DFT results

Formula; System; Method; Remark; Isotropic hyperfine parameter a(⁶⁹Ga) [MHz]; ⁶⁹Ga anisotropic hyperfine parameter b (A∥ = a + 2b) [MHz]
wurtzite GaN; nearest-neighbor Li_Ga–Li_i pair, charge +1, spin 1, about Cs symmetry, nucleus: Ga with 4 N at 1.92 to 1.94 Å, 1.94 Å from the atom with the most spin, mean of 2 alike; HSE; the isotropic part lacks core polarization; -52.4; 0.70
beta-Ga2O3; nearest-neighbor C_O–S_O pair, charge +1, spin 1/2, on the O site with 3 Ga at a mean 1.91 Å and the O site with 3 Ga at a mean 1.91 Å, about C1 symmetry, nucleus: Ga with 5 O at 1.92 to 2.03 Å, 4.29 Å from the atom with the most spin; DD-PBE0 on HSE06 geometries; "this charge is never the stable one; the isotropic part lacks core polarization"; 21.1; 3.28